- Al-doped, O-deficient anatase TiO2 (2 Al_Ti + 1 V_O in 8 f.u.), lowest arrangement found, (001) film at -2% biaxial strain, space group P1, the ideal anatase cell's axes a ≤ b: r2SCAN+rVV10 (remark: this method missed its lab check; the anatase cell may be better seen as another phase, as it has trigonal-prismatic sites; the anatase cell is partly reconstructed; functionals give different forms of the anatase cell; r2SCAN+rVV10 missed a lab check of how strain shifts anatase's soft mode) soft-mode frequency ωs in the c direction 317 cm⁻¹, fraction of the c-axis ionic permittivity due to the soft mode 0.18
- SrSnO3 perovskite, (001) film at -2% biaxial strain, space group P21/m, pseudocubic axes a ≤ b: r2SCAN+rVV10 (remark: this method missed its lab check; r2SCAN+rVV10 missed a lab check of how strain shifts anatase's soft mode) soft-mode frequency ωs in the c direction 148 cm⁻¹